Simulation summary

gaseous TaCl4(dmae)⁻, doublet, anion of: tetrachloro(2-dimethylaminoethoxo)tantalum by ωB97X-D3(BJ) => smallest angle subtended at tantalum by its chlorine and nitrogen neighbours 82 °, largest ∠Cl–Ta–N 176 °, smallest angle subtended at tantalum by its chlorine and oxygen neighbours 88 °, largest ∠Cl–Ta–O 156 °, angle subtended at Ta by N and O 75 °